Calculations on a H_i center in vanadium pentoxide [#62] with r2SCAN+rVV10 with HSE06 band edges yield an unpaired electron number in the q = +1 state of 0.00 and an unpaired electron number in the q = 0 state of 1.

With r2SCAN with HSE06 band edges, we obtain for a Sc_Ag center in delafossite AgO2Sc an unpaired electron number in the q = +2 state of 0.00, an unpaired electron number in the q = +1 state of 1, an unpaired electron number in the q = 0 state of 0.00 and an unpaired electron number in the q = -1 state of 1.

Calculations on a V_Cd center in BeCd3Te4 [#215] with r2SCAN+rVV10 with HSE06 band edges (remark: further charges may be stable) yield an unpaired electron number in the q = +2 state of 0.00, an unpaired electron number in the q = 0 state of 0.00, an unpaired electron number in the q = -1 state of 1 and an unpaired electron number in the q = -2 state of 0.00.

Calculations on an O_P center in CdInPSe [#160] with r2SCAN+rVV10 with HSE06 band edges yield an unpaired electron number in the q = +1 state of 0.00 and an unpaired electron number in the q = 0 state of 1.

Calculations on Cr on Ti's site in TiGeO4 [P21/c] with r2SCAN with HSE06 band edges yield an unpaired electron number in the q = +1 state of 1, an unpaired electron number in the q = 0 state of 2 and an unpaired electron number in the q = -1 state of 3.

With r2SCAN+rVV10 with HSE06 band edges, we obtain for Fe on In's site in In8As7P [F-43m] (site 16e at 0.62 0.62 0.62) an unpaired electron number in the q = 0 state of 5.

With r2SCAN+rVV10 with HSE06 band edges, we obtain for Te on Br's site in KInBr3 [P-3] (site 6g at 0.09 0.39 0.12) an unpaired electron number in the q = +1 state of 0.00, an unpaired electron number in the q = 0 state of 1 and an unpaired electron number in the q = -1 state of 0.00.

Calculations on an Al_Zn center in zinc cyanamide [#122] with r2SCAN with HSE06 band edges (remark: further charges may be stable) yield an unpaired electron number in the q = +1 state of 0.00, an unpaired electron number in the q = 0 state of 1, an unpaired electron number in the q = -1 state of 0.00 and an unpaired electron number in the q = -3 state of 0.00.